At the r2SCAN ΔSCF on r2SCAN+rVV10 geometries level, an S atom (bonded to O and Al of the surface) of adsorbed atomic S on bare α-Al2O3(0001) (coverage 0.73 per nm²) (remark: not checked against measurements) shows an initial-state part of BE(S 2p3/2) − BE(2p3/2 of S bonded to 2 H in H2S gas) of -0.24 eV.